Simulation summary

the (1 0 0) Sc2PdSi2 surface [P4/mbm] (d_slab = 12.6 Å) was studied in PET-OMAD-S (machine-learned potential), where its surface energy σ equals 1.75 J m-2.
Within GGA-PBEsol, the (101) surface of Sc2RuZn2 [I4/mmm] (12.6 Å film) is found to have a surface energy σ of 1.90 J m-2.
the (1 1 0) MoRh3Zn2 surface [P4/mmm] (d_slab = 8.0 Å) was studied in r²SCAN, where its surface energy σ equals 2.18 J m-2.
the (0 1 0) Mo2N3 surface [Cm] (d_slab = 4.3 Å) was studied in vdW-DF2 (remark: doubtful: it includes the strain energy of another functional's geometry), where its surface energy σ equals 2.06 J m-2.
The (010) surface of CrRh5 [Cmmm] (22.4 Å film) was studied in SevenNet-l3i5 (machine-learned potential), where its surface energy σ equals 2.07 J m-2.
Within r²SCAN+SOC, the (0 1 0) Hf2ZrIrAu2Al3 surface [Amm2] (d_slab = 17.5 Å) is found to have a surface energy σ of 2.04 J m-2.
Within MEAM (force field), the (1 0 1) Pt2Ni3 surface [I4/mmm] (d_slab = 7.9 Å) is found to have a surface energy σ of 1.85 J m-2.
the (1 0 1) Ba5AgZn4 surface [P4/mmm] (d_slab = 11.8 Å) was studied in GGA-PBEsol, where its surface energy σ equals 0.63 J m-2.